First-principles data

LDA predicts that monoclinic NbTaLiKO$_{6}$ [No. 5] (remark: doubtful: it includes the strain energy of another functional's geometry) has an enthalpy of mixing ΔH$_{mix}$ from the C2 end members KLiTa$_{2}$O$_{6}$ and KLiNb$_{2}$O$_{6}$ of -1.816 meV per atom.